DFT results

Task: estimate the harmonic transition-state theory on rev-vdW-DF2 result for cyclo[C(CH(CH3)2)CH(O)CHC(CH2)CHCH]* + O* → cyclo[C(C(CH3)2)CH(O)CHC(CH2)CHCH]* + OH* on Ru(0001) (remark: this method missed its lab check on barriers).
Answer: log10 of the forward reaction rate per site in s⁻¹ at unit coverages and 200 °C -3.3, log10 of the forward reaction rate per site in s⁻¹ at unit coverages and 300 °C -0.4, log10 of the forward reaction rate per site in s⁻¹ at unit coverages and 400 °C 1.7 and lg(k_rev/s⁻¹) at 300 °C, site-normalised, unit coverages 5.3

Task: estimate the harmonic transition-state theory on r2SCAN+rVV10//rev-vdW-DF2 result for the ALD surface step Al(CH3CH(CH2)CH3)Cl2* → AlCl2* + CH3CH(CH2)CH3* on the Al/Sc-terminated Al3Sc(111) slab (remark: the same calculation in rev-vdW-DF2 missed its lab check on barriers).
Answer: log10(k1/s⁻¹), forward step, T = 200 °C 3.0, log10(k1/s⁻¹), forward step, T = 300 °C 4.7, log10(k1/s⁻¹), forward step, T = 400 °C 5.9, lg(k_rev/s⁻¹) at 300 °C, site-normalised, unit coverages 6.4 and log10 of the reactive sticking coefficient at 300 °C 0.0

Task: estimate the harmonic transition-state theory on optB88-vdW//rev-vdW-DF2 result for the reaction Rh(acac)(CO)* → Rh(acac)* + CO* on Si-terminated MnP-type RhSi(011) (axes b < a < c) (acac: acetylacetonate) (remark: the same calculation in rev-vdW-DF2 missed its lab check on barriers).
Answer: log10(k1/s⁻¹), forward step, T = 200 °C 2.1, log10(k1/s⁻¹), forward step, T = 300 °C 3.9, log10(k1/s⁻¹), forward step, T = 400 °C 5.1 and lg(k_rev/s⁻¹) at 300 °C, site-normalised, unit coverages 5.4

Q: What does harmonic transition-state theory on RPBE//rev-vdW-DF2 give for the reaction Ni(acac)2* → Ni(CH3C(O)CC(CH3)O)(acac)* + H* on Al/Ni-terminated NiAl(110) (acac: acetylacetonate) (remark: a much lower path may exist)?
A: The log10(k1/s⁻¹), forward step, T = 200 °C is -12.4, the log10(k1/s⁻¹), forward step, T = 300 °C is -8.3, the log10(k1/s⁻¹), forward step, T = 400 °C is -5.4, the lg(k_rev/s⁻¹) at 300 °C, site-normalised, unit coverages is -10.4 and the log10 of the reactive sticking coefficient at 300 °C is -26.8.

Task: estimate the harmonic transition-state theory on optB88-vdW//rev-vdW-DF2 result for the reaction cyclo[CH(SiI2)CHCHCHCH]* → cyclo[CH(SiI)CHCHCHCH]* + I* on Si-terminated hexagonal MoSi2(10-11) (remark: the same calculation in rev-vdW-DF2 missed its lab check on barriers; the surface itself rearranges; no saddle, as the path falls straight to the products).
Answer: log10(k1/s⁻¹), forward step, T = 200 °C 6.7, log10(k1/s⁻¹), forward step, T = 300 °C 7.6, log10(k1/s⁻¹), forward step, T = 400 °C 8.1 and lg(k_rev/s⁻¹) at 300 °C, site-normalised, unit coverages -1.4

Task: estimate the harmonic transition-state theory on optB88-vdW//rev-vdW-DF2 result for CH3CH(ads) → CH2CH(ads) + H(ads) on the Co(0001) surface (remark: the same calculation in rev-vdW-DF2 missed its lab check on barriers).
Answer: log10(k1/s⁻¹), forward step, T = 200 °C 8.5, log10(k1/s⁻¹), forward step, T = 300 °C 9.2, log10(k1/s⁻¹), forward step, T = 400 °C 9.7 and lg(k_rev/s⁻¹) at 300 °C, site-normalised, unit coverages 8.2

Q: What does harmonic transition-state theory on optB88-vdW//rev-vdW-DF2 give for the reaction Ir(acac)3* + H* → Ir(acac)2* + Hacac* on Ir(111) (Hacac: acetylacetone (enol), acac: acetylacetonate) (remark: the same calculation in rev-vdW-DF2 missed its lab check on barriers; the barrier may be far too high, as the path may not begin at the reactant's lowest pose; only an estimate, as no saddle converged)?
A: The log10 of the forward reaction rate per site in s⁻¹ at unit coverages and 200 °C is -1.8, the log10 of the forward reaction rate per site in s⁻¹ at unit coverages and 300 °C is 1.0, the log10 of the forward reaction rate per site in s⁻¹ at unit coverages and 400 °C is 2.9 and the lg(k_rev/s⁻¹) at 300 °C, site-normalised, unit coverages is -5.9.

Task: estimate the harmonic transition-state theory on RPBE//rev-vdW-DF2 result for the surface reaction CH3NH2_ads → CH3_ads + NH2_ads over Mo(110) (remark: a lower path, on which other bonds change too, may exist; probably too high; only an estimate, as no saddle converged).
Answer: log10(k1/s⁻¹), forward step, T = 200 °C -4.8, log10(k1/s⁻¹), forward step, T = 300 °C -1.8, log10(k1/s⁻¹), forward step, T = 400 °C 0.3, lg(k_rev/s⁻¹) at 300 °C, site-normalised, unit coverages -10.3 and log10 of the reactive sticking coefficient at 300 °C -13.0

Task: estimate the harmonic transition-state theory on r2SCAN+rVV10//rev-vdW-DF2 result for the elementary step SiF3CH3* + * → CH3* + SiF3* on Si-terminated TiSi2(111) in the C54 phase (remark: the same calculation in rev-vdW-DF2 missed its lab check on barriers).
Answer: log10(k1/s⁻¹), forward step, T = 200 °C -5.6, log10(k1/s⁻¹), forward step, T = 300 °C -2.6, log10(k1/s⁻¹), forward step, T = 400 °C -0.5, lg(k_rev/s⁻¹) at 300 °C, site-normalised, unit coverages -1.4 and log10 of the reactive sticking coefficient at 300 °C -15.8

Q: What does harmonic transition-state theory on rev-vdW-DF2 give for the elementary step CH3CCHC* → CH3C* + CHC* on NiSi(111) with mixed Ni/Si termination (remark: this method missed its lab check on barriers)?
A: The log10(k1/s⁻¹), forward step, T = 200 °C is -7.8, the log10(k1/s⁻¹), forward step, T = 300 °C is -4.1, the log10(k1/s⁻¹), forward step, T = 400 °C is -1.6 and the lg(k_rev/s⁻¹) at 300 °C, site-normalised, unit coverages is 1.9.

Task: estimate the harmonic transition-state theory on optB88-vdW//rev-vdW-DF2 result for the reaction Pt(acac)* → Pt* + acac* on Si-terminated PtSi(011) (axes b < a < c) (acac: acetylacetonate) (remark: the same calculation in rev-vdW-DF2 missed its lab check on barriers).
Answer: log10(k1/s⁻¹), forward step, T = 200 °C 8.0, log10(k1/s⁻¹), forward step, T = 300 °C 8.9, log10(k1/s⁻¹), forward step, T = 400 °C 9.6 and lg(k_rev/s⁻¹) at 300 °C, site-normalised, unit coverages 10.9

Task: estimate the harmonic transition-state theory on RPBE//rev-vdW-DF2 result for CHOH(a) → HCO(a) + H(a) on TiN(100)-N/Ti.
Answer: log10(k1/s⁻¹), forward step, T = 200 °C 8.0, log10(k1/s⁻¹), forward step, T = 300 °C 8.8, log10(k1/s⁻¹), forward step, T = 400 °C 9.4 and lg(k_rev/s⁻¹) at 300 °C, site-normalised, unit coverages 6.3